formula  system  theory  remark  thermochemical threshold E_th(0 K) [eV]
gas-phase ion-pair formation e⁻ + MoCp(allyl)(CO)2 → MoCp(CO)2⁺ + allyl⁻ + e⁻  -  PBE0-D3(BJ)//ωB97X-D3(BJ)  not checked against measurements; a ground state's spin is unsure  9.87
the gas-phase dissociative electron attachment e⁻ + Pt(OAc)2 → Pt(OAc) + OAc⁻  -  B2GP-PLYP-D3(BJ)//ωB97X-D3(BJ)  not checked against measurements  1.64
gas-phase dissociative electron attachment e⁻ + ZrCp(NH2)3 → Zr(NH2)3 + Cp⁻  -  PBE0-D3(BJ)//ωB97X-D3(BJ)  not checked against measurements  2.25
gas-phase ion-pair formation e⁻ + HfCl(OEt) → Hf(OEt)⁺ + Cl⁻ + e⁻  -  r2SCAN-D4//ωB97X-D3(BJ)  not checked against measurements; the spin-orbit correction may lower a closed shell slightly too much  7.72
gas-phase dissociative electron attachment e⁻ + SnCl2(NMe2) → SnCl2 + NMe2⁻  -  PBE0-D3(BJ)//ωB97X-D3(BJ)  not checked against measurements  0.65
GaF + Br⁻ channel of DEA to gaseous GaFBr  -  ωB97M-V//ωB97X-D3(BJ)  not checked against measurements  -2.03
the gas-phase ion-pair formation e⁻ + Si(CF3)4 → Si(CF3)3⁺ (rearranged) + CF3⁻ + e⁻  -  B2GP-PLYP-D3(BJ)//ωB97X-D3(BJ)  not checked against measurements  8.10
the gas-phase ion-pair formation e⁻ + Rh(NH2)(chd) → Rh(chd)⁺ + NH2⁻ + e⁻  chd: 1,3-cyclohexadiene  B2GP-PLYP-D3(BJ)//ωB97X-D3(BJ)  not checked against measurements  8.73
gas-phase dissociative electron attachment e⁻ + Ir(Me-amd)(C2H4)2 → Ir(C2H4)2 + Me-amd⁻  Me-amd: N,N'-dimethylacetamidinato  PBE0-D3(BJ)//ωB97X-D3(BJ)  not checked against measurements  1.86
the gas-phase dissociative electron attachment e⁻ + Ta(NEt2) → Ta⁻ + NEt2  -  B2GP-PLYP-D3(BJ)//ωB97X-D3(BJ)  not checked against measurements; spin-contaminated; an atom's spin-orbit lowering may be too small  3.80
the gas-phase dissociative electron attachment e⁻ + AlO(OH) → AlO + OH⁻  -  B2GP-PLYP-D3(BJ)//ωB97X-D3(BJ)  not checked against measurements  3.22
gas-phase electron-impact dissociative ionization e + GeH₃F → GeH₃⁺ + F + 2e  -  r2SCAN-D4//ωB97X-D3(BJ)  not checked against measurements  13.41